Computed values

Ba8S7O [P-3m1] by GGA-PBEsol => mixing energy relative to BaO and BaS in the P63/mmc structure 53.51 meV atom⁻¹, harmonic average of the effective mass of holes over crystal directions 0.453 m_0